DFT results

* BaP (P6̄2m): r²SCAN+rVV10 and r²SCAN electron polaron coupling constant α 1.01, electron polaron stabilization energy 27 meV, effective mass of the electron polaron 0.48 m0, averaged LO-phonon energy E_LO 26 meV
* WC-type tantalum nitride: DFT (r2SCAN) vibrational free energy F_vib at T = 50 K 71 meV per atom, vibrational free energy F_vib at T = 100 K 70 meV per atom, vibrational free energy F_vib at T = 200 K 63 meV per atom, vibrational free energy F_vib at T = 298 K 49 meV per atom, vibrational free energy F_vib at T = 600 K -29 meV per atom, vibrational free energy F_vib at T = 1000 K -188 meV per atom
* Cd₂Zn₂TeSe₃ (C2): r²SCAN with spin–orbit coupling electrical conductivity per relaxation time σ/τ of the undoped material in its most conductive direction at 600 K 3.9e-05 ×10¹⁸ per Ω m s, electrical conductivity per relaxation time σ/τ of the undoped material in its most conductive direction at 900 K 0.0034 ×10¹⁸ per Ω m s, electrical conductivity divided by relaxation time (undoped, second-best conducting axis, 600 K) 3.7e-05 ×10¹⁸ per Ω m s, electrical conductivity divided by relaxation time (undoped, second-best conducting axis, 900 K) 0.0032 ×10¹⁸ per Ω m s, undoped σ/τ along the least conducting axis at 600 K 3.6e-05 ×10¹⁸ per Ω m s, undoped σ/τ along the least conducting axis at 900 K 0.0031 ×10¹⁸ per Ω m s
* BaSrInNbO₆ (F4̄3m), electron carriers: r²SCAN with spin–orbit coupling Seebeck coefficient at 900 K and a carrier concentration of 1e+18 cm⁻³ -865 μV/K, Seebeck coefficient at 900 K and a carrier concentration of 1e+19 cm⁻³ -666 μV/K, Seebeck coefficient at 900 K and a carrier concentration of 1e+20 cm⁻³ -468 μV/K, Seebeck coefficient at 900 K and a carrier concentration of 1e+21 cm⁻³ -270 μV/K